DFT results

HSE06 gives a neutral v$_{Ru}$ center (5-fold site) in hexagonal Zr$_2$Ru$_{12}$Si$_7$ [P$\bar{6}$] (supercell size: 42 atoms, reference: pure elements) (remark: doubtful: it includes the strain energy of another functional's geometry) a formation energy E$_f$ of 1.73 eV. LDA predicts that a neutral Li$_{i}$ center in orthorhombic ordered AlAs$_{0.8}$Sb$_{0.2}$ [Imm2] (supercell size: 30 atoms, reference: pure elements) (remark: doubtful: it includes the strain energy of another functional's geometry) has a formation energy E$_f$ of 0.08 eV. HSE06 gives a neutral v$_{Rb}$ center in monoclinic Rb$_2$Se$_5$ [C2/m] (Se-rich limit, 28-atom supercell) (remark: doubtful: it includes the strain energy of another functional's geometry) a formation energy E$_f$ of 0.82 eV. PBEsol gives a neutral Ti$_{Cr}$ center in rhombohedral Ti$_2$Cr$_2$C$_3$N [R$\bar{3}$m] (supercell size: 32 atoms, reference: pure elements) (remark: doubtful: the cells may be in different spin or electronic states, so their differences needn't come from the stated change) a formation energy E$_f$ of -1.89 eV. PBEsol predicts that a neutral As$_{C}$ center (next to 6 Nb) in trigonal ZrNbCAs [P$\bar{3}$m1] (supercell size: 32 atoms, reference: pure elements) has a formation energy E$_f$ of 1.79 eV. MACE-MPA-0 (machine-learned potential) predicts that a neutral Hf$_{Ni}$ center in tetragonal HfTiNi$_2$Ge$_4$ [P4mm] (supercell size: 32 atoms, reference: pure elements) has a formation energy E$_f$ of 1.14 eV. HSE06 gives a neutral P vacancy (site 1 of 2) in BaCdP2O7 [P-1] (44-atom cell, from the pure elements) a formation energy E$_f$ of 11.18 eV. vdW-DF-cx predicts that a neutral Sb-on-S antisite (next to 1 Cu and 1 S) in Rb2Ba3Cu2Sb2S10 [C2/m] (38-atom cell, from the pure elements) (remark: doubtful: it includes the strain energy of another functional's geometry) has a formation energy E$_f$ of 2.01 eV. AM05 gives a neutral Cs interstitial in Cs3Ag3P2 [R-3m] (32-atom cell, from the pure elements) (remark: doubtful: it includes the strain energy of another functional's geometry) a formation energy E$_f$ of 2.26 eV. PBEsol predicts that a neutral Cr$_{i}$ center in trigonal CrCdO$_6$I [P312] (supercell size: 27 atoms, reference: pure elements) (remark: not the ground state) has a formation energy E$_f$ of -2.60 eV. OFR2 predicts that a neutral v$_{Al}$ center (site 6 of 6) in tetragonal RuNiCu$_4$Al$_6$ [P4mm] (supercell size: 48 atoms, reference: pure elements) (remark: doubtful: it includes the strain energy of another functional's geometry) has a formation energy E$_f$ of 3.44 eV. LDA gives a neutral H interstitial in Pd3Al [P4/mbm] (32-atom cell, Al-rich) a formation energy E$_f$ of -0.64 eV. r²SCAN gives a neutral Sn$_{Fe}$ center in tetragonal FeCoSn$_4$ [I422] (supercell size: 24 atoms, reference: pure elements) a formation energy E$_f$ of 2.12 eV. mBEEF gives a neutral U$_{Ni}$ center in cubic UNi$_4$Al [F$\bar{4}$3m] (supercell size: 24 atoms, reference: pure elements) (remark: doubtful: it includes the strain energy of another functional's geometry) a formation energy E$_f$ of 1.52 eV. PBEsol predicts that a neutral v$_{Te}$ center (next to 2 Ba and 3 La) in monoclinic BaLaAuTe$_3$ [P2$_1$/m] (supercell size: 24 atoms, reference: pure elements) (remark: doubtful) has a formation energy E$_f$ of 3.61 eV. HSE06 gives a neutral Ti vacancy in TiIrGe [P-62c] (36-atom cell, from the pure elements) (remark: doubtful: it includes the strain energy of another functional's geometry) a formation energy E$_f$ of 3.92 eV. r2SCAN+D3(BJ)-ATM gives a neutral Va$_{Ca}$ center in monoclinic Ca$_2$VO$_3$ [C2/m] (supercell size: 48 atoms, reference: pure elements) a formation energy E$_f$ of 3.40 eV. HSE06 predicts that a neutral C interstitial in RuAl12 [Im-3] (26-atom cell, Al-rich) (remark: doubtful: it includes the strain energy of another functional's geometry) has a formation energy E$_f$ of 2.00 eV. r²SCAN gives a neutral Y-on-La antisite (site 2 of 3) in La3YO6 [P-6m2] (30-atom cell, from the pure elements) a formation energy E$_f$ of -0.11 eV. BEEF-vdW gives a neutral Co$_{Cr}$ center in tetragonal V$_2$CrCo [P4/mmm] (supercell size: 32 atoms, reference: pure elements) (remark: doubtful: it includes the strain energy of another functional's geometry) a formation energy E$_f$ of 0.06 eV. r²SCAN predicts that a neutral v$_{Ag}$ center (next to 9 Ag and 3 Cu) in rhombohedral Ag$_2$CuAl$_2$ [R3m] (supercell size: 35 atoms, reference: pure elements) has a formation energy E$_f$ of 0.97 eV. SevenNet-l3i5 (machine-learned potential) predicts that a neutral O$_{i}$ center in hexagonal ordered Hf$_2$Se$_{0.5}$S$_{0.5}$ [P$\bar{6}$m2] (supercell size: 24 atoms, reference: pure elements) has a formation energy E$_f$ of -4.37 eV. r²SCAN predicts that a neutral v$_{S}$ center in trigonal Pd$_2$AgS$_3$ [P$\bar{3}$m1] (supercell size: 36 atoms, reference: pure elements) has a formation energy E$_f$ of 1.56 eV. vdW-DF3-opt1 gives a neutral Ge vacancy (site 3 of 4) in CaGe2 [P-3m1] (36-atom cell, Ge-rich) (remark: doubtful: it includes the strain energy of another functional's geometry) a formation energy E$_f$ of 2.20 eV.